Calculated properties

[MS0] Co4HfY (space group F-43m, #216): average DOS within approximately ±0.4 eV of the Fermi level = 0.582 states/eV per atom, spin polarization ratio near the Fermi energy = 8.44 %, maximum local spin moment = 1.055 μB
[LDA] SnInSb(11-20) surface (space group P63mc, #186), d_slab = 6.4 Å: average DOS within approximately ±0.2 eV of the Fermi level = 0.152 states/eV per atom
[PET-MAD-S 1.6 (machine-learned potential)] Sr2RhGa6 (space group P-3m1), (10-10) surface, 10.4 Å film: surface energy σ = 0.58 J m⁻²
[vdW-DF3-opt2] ScGe2BiSe5 (space group P3m1), Ag substituting for Ge (site 2 of 2), 1 in 8 (remark: doubtful: it includes the strain energy of another functional's geometry): energy of substitution = 0.19 eV
[rVV10] PtLi2Br6 (space group P-31m, #162): ΔHf = -1.14 eV/atom
[r2SCAN] Ru3Ti2Sc (space group P4/mmm, #123), neutral Ti antisite on the Ru site (Ti_Ru) (next to 6 Ru, 4 Sc and 4 Ti), 54-atom supercell, elemental reference states: energy of formation = 2.15 eV
[PBEsol+DMFT] Pd2Pt7(0001) surface (space group P-31m, #162), d_slab = 6.8 Å: highest long-lived on-site d-electron moment in the paramagnetic (PM) phase = 0.165 μB, maximum equal-time d-shell moment = 0.779 μB, effective mass enhancement = 1.067
[MS2] ThNI (space group P4/nmm, #129): computed band-gap energy = 2.90 eV